Simulation summary

According to r2SCAN + SOC, B2AsP [No. 122] has an electrical conductivity per relaxation time σ/τ of the undoped material at 600 K of 2e-05 ×10¹⁸ per Ω m s and an electrical conductivity per relaxation time σ/τ of the undoped material at 900 K of 0.0033 ×10¹⁸ per Ω m s. According to r2SCAN + SOC, Sc2Ir5SiB2 [No. 127] (remark: The undoped crystal's own electrons and holes change the coefficient by 10 μV/K or more up to 10²¹ per cm³ at 300 K, up to 10²¹ at 600 K and up to 10²¹ at 900 K, and the second set's often at heavier doping and lower temperature too. Those values, of which some even have their sign reversed, hang on the overlap, and on giving electrons and holes the same relaxation time. r2SCAN can close a real gap. HSE06 gives these bands no gap) has an a-axis electrical conductivity per relaxation time σ/τ of the undoped material at 300 K of 62 ×10¹⁸ per Ω m s, an a-axis electrical conductivity per relaxation time σ/τ of the undoped material at 600 K of 61 ×10¹⁸ per Ω m s, an a-axis electrical conductivity per relaxation time σ/τ of the undoped material at 900 K of 60 ×10¹⁸ per Ω m s, a conductivity-to-relaxation-time ratio (undoped, c direction, 300 K) of 470 ×10¹⁸ per Ω m s, a conductivity-to-relaxation-time ratio (undoped, c direction, 600 K) of 450 ×10¹⁸ per Ω m s and a conductivity-to-relaxation-time ratio (undoped, c direction, 900 K) of 450 ×10¹⁸ per Ω m s. According to r2SCAN+rVV10 and r2SCAN, I-Cu2WSe4 has a frequency of the most intense Raman mode of 271 cm⁻¹, a percentage contribution of the strongest mode to the total integrated Raman intensity of 51, a Raman efficiency (strongest line) of 5700 ×10⁻⁹ per cm per sr, a total Raman scattering efficiency of 11000 ×10⁻⁹ per cm per sr and a directionally averaged high-frequency permittivity of 7.29. At the DFT-r2SCAN level, Ba2AgSbO6 [No. 87] shows a Fröhlich polaron constant α of conduction electrons of 2.31, an electron polaron binding energy of 115 meV, an electron polaron effective mass of 3.7 m_0 and a mean polar LO phonon energy of 48 meV. According to DFT-r2SCAN, ZnSe [No. 186] has a band center of the strongest IR absorption of 205 cm⁻¹, a highest infrared intensity among the vibrational modes of 214 km/mol, an infrared intensity sum of 343 km/mol and a highest polar LO phonon frequency of 249 cm⁻¹. Experimentally, ZnSe (cubic, F-43m) has a zone-centre LO phonon of 253 cm⁻¹ (298 K, Raman scattering). According to DFT-r2SCAN, Lu2O3 [No. 167] (at 300 K) has a cubic-to-harmonic force ratio in percent at classical thermal displacements of 15, a 100 × τ_4ph⁻¹/τ_total⁻¹ for heat-carrying modes of 4 and a percentage of κ_lat carried by phonon coherences of 2. According to DFT-r2SCAN, the Mg 2p core level of Mg3N2 [Ia-3] (reference: magnesium, in space group 194) has a binding energy EB (E_VBM = 0) of 47.85 eV, a XPS chemical shift of -1.65 eV, an initial-state CLS of -3.15 eV and a core-level shift due to final-state effects of 1.50 eV. At the DFT-r2SCAN level, antiperovskite Dy3AlC shows a root-mean-square displacement of Dy along one axis at 0 K of 0.036 Å, a root-mean-square displacement of Al along one axis at 0 K of 0.059 Å and a root-mean-square displacement of C along one axis at 0 K of 0.058 Å. According to r2SCAN+U, Mn2VSbO6 [No. 14] (at 300 K) has a frequency at 50% cumulative lattice thermal conductivity for 100 nm grains of 85 cm⁻¹ and a frequency at 90% cumulative lattice thermal conductivity for 100 nm grains of 284 cm⁻¹. At the DFT-r2SCAN level, β-CaB4O7 shows a phonon cutoff frequency of 1345 cm⁻¹, a zone-center wavenumber νLO of the highest longitudinal mode of 1345 cm⁻¹, a first moment of the normalized phonon density of states of 655 cm⁻¹, an equivalent Debye temperature for the first phonon frequency moment of 1257 K, a largest frequency gap in the phonon band structure of 0 cm⁻¹ and a zero-point vibrational energy (ZPVE) of 121.9 meV/atom. According to DFT-r2SCAN, K3AuGe4 [Pmmn] has a highest polar LO phonon frequency of 264 cm⁻¹. At the r2SCAN+U level, MgMn2O4 [No. 74] (at 300 K) shows a phonon thermal conductivity (κph) of 18 W/(m·K), an isotope-pure lattice thermal conductivity (LTC) of 18 W/(m·K), a phonon thermal conductivity for a grain size of 100 nm of 10 W/(m·K), a phonon thermal diffusivity of 6.2 mm²/s, a ρc_v of 2.89 MJ/(m³ K) and a heat-capacity-weighted anharmonic phonon linewidth as a percentage of frequency of 0.84.